Computed values

Formula	Space group	Case	Theory	Result
monoclinic HfO2	-	Ta–Sn complex (Ta_Hf–Sn_Hf), charge -1, atom: Ta with 7 O at 1.90 to 2.19 Å, part of the defect	r²SCAN	QTAIM atomic charge of Ta in the ground state 2.87 e
cubic NiSi2	Fm-3m	Ta substituting for Si (Ta_Si)	r²SCAN	Ta Bader charge 1.27 e; magnetic moment on the Ta atom 0 Bohr magnetons; defect relaxation volume 7.8 Å³; shortest tantalum-nickel distance 2.45 Å; shortest tantalum-silicon distance 2.70 Å